Within r2SCAN + harmonic transition-state theory, diffusion of interstitial He in Ni₂Al₃ (P3̄m1) (fast-diffusion direction, parallel to the (001) plane) (remark: not checked against measurements) is found to have a log10 diffusivity (m²/s, T = 100 °C) of -37.3, a log10 diffusivity (m²/s, T = 400 °C) of -22.9, a log10 diffusivity (m²/s, T = 800 °C) of -16.2, a diffusion Ea (local Arrhenius slope, 400 °C) of 2.40 eV and a base-10 logarithm of the Arrhenius prefactor for diffusion in m²/s at 400 °C of -5.0.

the aqueous conversion of [Mn(C2O4)2(H2O)2]²⁻ (distorted octahedral, sextet, ligand bound by 4 carboxyl O) to [Mn(C2O4)2(H2O)3]²⁻ (octahedral, sextet, ligand bound by 3 carboxyl O) (balanced by liquid water; ligand, in any protonation state: oxalate) was studied in r2SCAN-D4/SMD//B3LYP-D4 with no outer waters (remark: not checked against measurements), where its standard Gibbs energy change at 25 °C equals 21.3 kJ/mol.

A surface Ir atom (bonded to 9 Ir, and to O of the adsorbate; 0.1 Å above the adsorbate-free surface's top heavy atom; one of 4 alike) beside the adsorbed product of the step O2 → O* + O* (O2 dissociates at its O-O bond) on pristine Ir(111) (adsorbed at a surface density of 0.98 × 10¹⁴ per cm²) was studied in r2SCAN on r2SCAN+rVV10 geometries (remark: the product may have lower forms), where its net Bader charge of the iridium atom in the ground state equals 0.19 e, its Q_Bader of Ir (final state, incl. core-hole charge) equals 0.03 e and its highest minus lowest initial-state Ir 4f7/2 core-level shift (CLS) among like atoms equals 0.14 eV.

Within PBEsol ΔSCF on r2SCAN geometries, Si on Hf's site next to Ta on Hf's site in monoclinic HfO2 (P21/c) (charge +1, atom: Si with 4 O at 1.64 to 1.72 Å, part of the defect) (remark: such values missed their lab check; the frozen core may make Si's shifts 10 to 20% too large) is found to have a Si 2p core-level shift with respect to Si_Hf in the 0 charge state of 0.13 eV.

Within LAK on r2SCAN geometries, an O atom (bonded to 2 Ga and 1 Zn; to 3 Ga and 1 Zn without the defect; 2.88 Å from the defect) at an O vacancy holding one H (charge -1; as H on metal; the missing O was bonded to 3 Ga; nearest metals Ga at 1.6 Å, Ga at 2.1 Å, Ga at 2.2 Å, Zn at 3.2 Å and Ga at 3.6 Å) in Ga-Zn-O in the amorphous phase (Ga:Zn at. ratio 5:1) (remark: such values missed their lab check; a learned potential made the glass; metals trap two of the electrons) is found to have a ¹⁷O QCC (C_Q) of 5.22 MHz.

Al-site Hf complexed with an interstitial H atom in α-Al₂O₃ (R3̄c) (charge +1, spin 1/2, about C1 symmetry, nucleus: Hf with 1 H at 1.92 Å and 6 O at 1.99 to 2.11 Å, part of the defect, 1.92 Å from the atom with the most spin) was studied in PBEsol on HSE06 geometries (remark: this charge is never the stable one), where its Voronoi atomic spin population ρ equals 0.086 electrons.

Zn_i in amorphous Ta₄₀W₃₅Si₂₅ (largest interstitial voids as initial sites, relaxed, arithmetic mean over sites) was studied in r2SCAN (remark: this method missed its lab check; a learned potential made the glass; other atoms move most in some hops; some hops don't start from their lowest state; the glass settled further at some sites; single hops understate the barrier to diffusion), where its lowest hopping barrier (single jump) equals 1.24 eV and its solution energy at the transition state of the lowest-barrier hop (bulk Zn reference) equals 2.01 eV.

Within RPBE//r2SCAN+rVV10, the removal of one surface atom as RuI3(g) on I-covered Ru(101̄0) at a coverage of 6.5 I atoms/nm², starting from the clean surface (0.92 nm² slab cell) (remark: not checked against measurements; an upper bound; its electronic state is in doubt; r2SCAN+rVV10's magnetism here may be an artefact) is found to have an energy required for removal at the least strongly held site found, any ligands being taken from the surface of 5.98 eV.

Within ωB97M-V//r2SCAN+rVV10, the reaction Ca* + 2 Htfac(g) → Ca vacancy holding 2 H + Ca(tfac)2(g) (tfac = trifluoroacetylacetonate) at a top Ca atom (originally bonded to 5 O) on clean CaO(100) slab (1.37 nm² slab cell) (remark: r2SCAN+rVV10 missed its lab check on which materials etch) is found to have an overall energy of reaction per atom etched of -0.77 eV.

Within PBEsol ΔSCF on r2SCAN+rVV10 geometries, an O atom (in C13H17O4Zr; bonded to C and Zr; accepting 2 H bonds from O) of the adsorbed product of the step O-Zr(MeCp)2(OMe)* + O3 → O-Zr(MeCp)(OMe)(MeCpO3)* (earlier: Zr(MeCp)2Me(OMe) binds at O-H and loses Me as CH4) on α-cristobalite SiO₂(101) surface with 4.9 single silanol groups per nm² (adsorbed at a surface density of 0.61 × 10¹⁴ per cm²) (remark: its lab check passed, but had no case like this; the product may have lower forms) is found to have a BE(O 1s) relative to E_vac of the surface prior to adsorption (single-line experimental calibration) of 537.89 eV and an EB(O 1s) − EB(substrate O 1s) of -0.05 eV.

An O atom (bonded to 2 Ga and 1 Zn; 3.62 Å from the defect) at an O vacancy holding one H (charge -1; as H on metal; the missing O was bonded to 2 Ga and 2 Zn; nearest metals Ga at 1.8 Å, Zn at 2.2 Å, Ga at 2.4 Å, Zn at 3.3 Å and Ga at 3.6 Å) in a-In–Ga–Zn–O with cation ratio In:Ga:Zn = 1:3:2 was studied in r2SCAN (remark: not checked against measurements; a learned potential made the glass; metals trap two of the electrons, and in HSE06 such forms are almost never as stable as charge +1; without the cell's charged background, about 0.2 eV higher per unit of positive charge; with the core hole its sign may differ), where its initial-state O 1s core-level binding energy shift relative to the O average in the defect-free film equals 0.28 eV and its initial-state contribution to the O 1s binding energy shift, referenced to the same atom with no defect present equals 0.15 eV.

N on Si's site near the interface of SiO2 on Si(001) (model 3) (7.3 Å from interface 1 on the Si side) was studied in HISS (remark: one site in one model; shallow levels aren't counted), where its equilibrium trap charge state with EF at Ev of Si equals 1 e and its thermodynamically stable charge state for EF at the Si CBM equals -1 e.

Within ωB97M-V//ωB97X-D3(BJ), the gas-phase ion-pair formation e⁻ + GeH3(hmds) → GeH3⁻ + hmds⁺ (rearranged) + e⁻ (hmds: bis(trimethylsilyl)amido) (remark: not checked against measurements) is found to have a thermodynamic threshold energy at 0 K of 7.71 eV.

An O atom (bonded to 3 In and 1 Ga; 3.63 Å from the defect) at an O vacancy holding two H (charge 0; as two H on metals; the missing O was bonded to 1 In and 2 Ga; nearest metals Ga at 1.9 Å, Ga at 2.0 Å, In at 2.5 Å, In at 3.1 Å and In at 3.3 Å) in In-Ga-O in the amorphous phase (In:Ga at. ratio 2:1) was studied in HSE06 on r2SCAN geometries (remark: such values missed their lab check; a learned potential made the glass), where its ¹⁷O QCC (C_Q) equals 2.02 MHz.

Within r2SCAN on HSE06 geometries, Y on Al's site next to a vacancy of N in wurtzite AlN (P63mc) (charge 0, spin 1/2, about Cs symmetry, nucleus: Al with 4 N at 1.88 to 1.93 Å, 4.78 Å from the atom with the most spin) is found to have an aluminum-27 nuclear quadrupole coupling eQV_zz/h of 3.85 MHz and a Voronoi atomic spin population ρ of 0.007 electrons.

The etch step SF6(g) → F (on 1 Si) + SF5 (on 1 N and 1 Si) (SF6 breaking its S-F bond) on unpassivated β-Si₃N₄ (0001) surface (A_cell = 1.50 nm²) was studied in rev-vdW-DF2//r2SCAN+rVV10 (remark: not checked against measurements; the surface is metastable, as it has a lower form), where its adsorption energy E_ads before reaction (negative = exothermic) equals -0.19 eV and its product energy minus the sum of the isolated reactant energies equals -4.05 eV.